Calculated properties

Zr-In compound ZrIn3 [Pm-3m]; r2SCAN; nearest-neighbour Zr–In distance: 3.16 Å
KH2SeI [Pmma]; r2SCAN+rVV10; mean K Bader volume: 23.3 Å³; mean H Bader volume: 8.2 Å³; mean Se Bader volume: 39.0 Å³; mean I Bader volume: 57.7 Å³
K3Pu2SbTe6 [C2/m]; r2SCAN+rVV10; electron effective mass m*: 17.00 mₑ
Ge1 P3 S4 Y8 [R-3m]; r2SCAN; unscreened free-carrier plasma energy ħω_p: 4.52 eV; minimum unscreened plasma energy over polarizations: 4.43 eV; lowest bulk plasmon energy: 1.40 eV; optical transparency window width ΔE above the plasmon: 0.00 eV; total solar absorptance of an opaque surface: 59 %; VLT (10 nm film): 61 %
SrGa2P2 [R-3m]; r2SCAN; shortest Ga–Ga distance: 2.43 Å; nearest-neighbour Ga–P distance: 2.45 Å; nearest-neighbour Sr–P distance: 3.05 Å
Sr3CaNi2W2O12 [P1]; r2SCAN+U; magnetic ordering temperature in the mean-field approximation: 43 K; Weiss constant θ: -46 K; spin wave (SW) bandwidth WSW: 12 meV; maximum magnon velocity: 11 km s⁻¹; lowest spin-wave speed c_min: 1.2 km s⁻¹
Cr-Co-Ir compound Cr2CoIr [I4/mmm]; r2SCAN; CIE L*: 82; a* (CIELAB colour): -1; b*: 1; CIELAB chroma C*: 2
lanthanum iridium platinum arsenide La2Ir3PtAs4 [P-4m2]; r2SCAN; electronic DOS at the Fermi energy: 0.46 per eV per atom
actinium iron tin oxide Ac2FeSnO6 [P21/c]; r2SCAN+U; electron effective mass m*: 0.39 mₑ
Ba1 Na1 O4 P1 [P3m1]; r2SCAN shifted to the HSE06 gap; n⊥c (λ = 589 nm): 1.67; refractive index along the c axis at 589 nm: 1.69
Ta-Nb-Au compound Ta2Nb3Au [P4/mmm]; r2SCAN; Ta-5d N(EF) per eV per Ta atom: 0.67; Nb-4d N(EF) per eV per Nb atom: 1.11; Au-5d N(EF) per eV per Au atom: 0.23
B1 Ca1 O4 Sc1 [Pnma]; r2SCAN; second-order elastic constant C11: 255 GPa; second-order elastic constant C12: 90.8 GPa; second-order elastic constant C13: 80.8 GPa; second-order elastic constant C22: 194 GPa; second-order elastic constant C23: 68.2 GPa; second-order elastic constant C33: 184 GPa
Ti-In compound Ti2In [I4/mmm]; r2SCAN; unscreened free-carrier plasma energy ħω_p: 3.45 eV; lowest bulk plasmon energy: 14.61 eV; total solar absorptance of an opaque surface: 47 %; VLT (10 nm film): 25 %; mean imaginary part of the interband dielectric function from 800 to 2500 nm: 26
potassium neodymium sulfide KNdS2 [R-3m]; r2SCAN+rVV10 shifted to the HSE06 gap; n⊥c (λ = 589 nm): 2.32; refractive index along the c axis at 589 nm: 2.18
Mg3MoO6 [R3]; HSE06; calculated min. direct gap: 4.02 eV; calculated SOC-corrected band gap: 3.82 eV
lead vanadium bromide Pb3VBr8 [R-3m]; r2SCAN+U+rVV10; density-of-states mass of conduction electrons: 1.4 mₑ; effective density of states in the conduction band at 300 K: 4.3e+19 cm^-3; energy distance to the next-lowest conduction band with the same spin orientation: 0.27 eV; valence-band hole effective mass: 2.9 mₑ; hole density-of-states effective mass: 3.6 mₑ; valence band effective density of states Nv at 300 K: 1.7e+20 cm^-3
Mg1 Ni1 O9 P2 Ti1 [Pnma]; r2SCAN+U; onset of opposite-spin states below the top of the valence band: 0.20 eV; absolute difference between majority- and minority-spin CBM energies: 0.02 eV
Ca-Ni-Pt compound CaNi2Pt3 [P6/mmm]; r2SCAN; K0: 164 GPa
MgPdF4 [Cmmm]; r2SCAN; K0: 103 GPa
CH2ClI [Pna21]; r2SCAN+rVV10; nearest-neighbour C–H distance: 1.08 Å; nearest-neighbour C–Cl distance: 1.77 Å; nearest-neighbour C–I distance: 2.15 Å
hafnium aluminum carbide Hf5Al2C3 [R-3m]; r2SCAN; K0: 156 GPa
rubidium manganese fluoride Rb4Mn3F10 [I4/mmm]; r2SCAN+U; average volume per atom: 16.3 Å^3/atom
In5GaBi2 [Pbam]; r2SCAN+rVV10; unscreened free-carrier plasma energy ħω_p: 6.15 eV; minimum unscreened plasma energy over polarizations: 5.46 eV; lowest bulk plasmon energy: 11.59 eV; −ε′/ε″ (633 nm): 1.3; total solar absorptance of an opaque surface: 16 %; VLT (10 nm film): 11 %
V-Pd-Ag compound V2Pd8Ag [C2/m]; r2SCAN; unscreened plasma frequency: 3.33 eV; Fermi-surface rms average of vF: 2.86 ×10⁵ m/s; figure of merit ρ0λ: 15.2 ×10⁻¹⁶ Ω m²; minimum plasma frequency: 3.13 eV; maximum plasma frequency: 3.71 eV; resistivity × MFP along the best axis: 13.1 ×10⁻¹⁶ Ω m²
As2 Ce1 Cs2 O6 [C2/m]; r2SCAN+rVV10; effective mass of holes at 4° to the c-axis: 1.3 mₑ; hole effective mass along b: 2.6 mₑ; mh at 4° to the (100) plane normal: 2.8 mₑ
cesium nickel plutonium sulfide CsNiPu2S4 [Cmcm]; r2SCAN; magnitude of e²qQ/h at the Ni site: 28.4 MHz; frequency of the uppermost Ni NQR line: 15.6 MHz
Pd-Au-In compound Pd2Au2In [C2/m]; r2SCAN; E_f: -0.32 eV atom⁻¹
Cs2AmO2Cl4 [C2/m]; r2SCAN+rVV10; conduction-band effective mass at 13° from the a axis: 50 mₑ
barium zirconium nitride Ba4ZrN4 [P-1]; r2SCAN; E_f: -1.01 eV atom⁻¹
Ag2 Br2 Cl3 Cs3 [I4/mmm]; r2SCAN+rVV10; in-plane electron effective mass m*ab: 0.29 mₑ; conduction-band effective mass along c: 0.62 mₑ
KLi6UO6 [R-3m]; r2SCAN+U; nearest-neighbour Li–O distance: 1.95 Å; nearest-neighbour U–O distance: 2.17 Å; nearest-neighbour K–Li distance: 3.02 Å
C14H24CuN2O10S4 [P-1]; r2SCAN+rVV10; magnetic polarization J: 0.022 T